Calculated properties

crystal, symmetry, theory, result
Ra2CeReO6, Fm-3m, DFT-r2SCAN, mean spins with what they induce (Re) 2.96 μB
monoclinic KCrGeS3, "P21/m, No. 11", DFT-r2SCAN, mean spins with what they induce (Cr) 3 μB